DFT results

At the PBEsol on HSE06 geometries level, a pair made of a substitutional Ge impurity at the Zr site and an O vacancy defect in m-zirconia (charge +1, spin 1/2, on the O site with 3 Zr at a mean 2.09 Å, about C1 symmetry, nucleus: Ge with 4 O at 1.82 to 2.09 Å, part of the defect and with the most spin) (remark: this charge is never the stable one; the isotropic part lacks core polarization) shows a ⁷³Ge isotropic HF parameter a of -796 MHz and a ⁷³Ge axial hyperfine parameter b (defined by A∥ = a + 2b) of -11.4 MHz.

At the HSE06 hybrid DFT level, a substitutional Pd impurity at the Si site in zinc-blende Si0.5Ge0.5 (an ordered alloy, charge +1, spin 1/2, about C3v symmetry, nucleus: Ge with 3 Si at 2.39 to 2.42 Å and 1 Pd at 2.45 Å, 4.06 Å from the atom with the most spin, mean of 3 alike) (remark: sensitive to the k-mesh; rough, as it's sensitive to the k-mesh; the isotropic part lacks core polarization) shows a smallest-magnitude principal value of the ⁷³Ge hyperfine tensor of -2.31 MHz, a principal HFCC A(⁷³Ge), intermediate in magnitude of -2.81 MHz and a largest-magnitude principal value of the ⁷³Ge hyperfine tensor of -7.86 MHz.

According to r2SCAN meta-GGA, an In atom (bonded to 5 O; to 4 O without the defect; 3.83 Å from the defect) at an O vacancy holding one H (charge +1; as H on metal; the missing O was bonded to 2 Ga and 1 Zn; nearest metals Ga at 1.7 Å, Zn at 2.2 Å, Ga at 2.2 Å, Zn at 2.8 Å and Ga at 3.2 Å) in amorphous 2:3:1 indium-gallium-zinc oxide (remark: not checked against measurements; a learned potential made the glass; includes a lasting rearrangement of the glass; without the cell's charged background, about 0.2 eV higher per unit of positive charge; with the core hole its sign may differ) has an In 1s XPS binding energy shift (initial-state approximation) referenced to the mean of all In sites in the defect-free film of 0.10 eV and an initial-state chemical shift of the In 1s XPS binding energy from the same atom's defect-free value of -0.26 eV.

According to r2SCAN meta-GGA, an O atom (neighbours Ga at 1.85 Å (which has 4 O), Zn at 1.93 Å (4 O), In at 2.12 Å (4 O); 2.63 Å from the defect) at an O vacancy (charge +2; the missing O was bonded to 2 Ga; nearest metals Ga at 1.6 Å, Ga at 2.7 Å, Zn at 2.8 Å, Ga at 3.1 Å and In at 3.5 Å) in amorphous 1:3:2 indium-gallium-zinc oxide (remark: not checked against measurements; a learned potential made the glass; includes a lasting rearrangement of the glass; without the cell's charged background, about 0.2 eV higher per unit of positive charge; with the core hole its sign may differ) has an O 1s XPS binding energy shift (initial-state approximation) referenced to the mean of all O sites in the defect-free film of 0.18 eV and an initial-state chemical shift of the O 1s XPS binding energy from the same atom's defect-free value of 0.51 eV.